Calculated properties

amorphous SiO2 surface at a coverage of 4.1 Si-CH3 groups per nm², C atom (bonded to 3 H and O; C-O 1.43 Å; one of 2 alike) of intact adsorbed Hf(OMe)4, areal coverage of 0.69 per square nanometer / PBEsol ΔSCF on r²SCAN+rVV10 geometries (remark: not checked against measurements; one small patch, and a learned potential made the glass) / C 1s ΔBE vs. C bonded to 3 H and O in Hf(OMe)4 gas -0.47 eV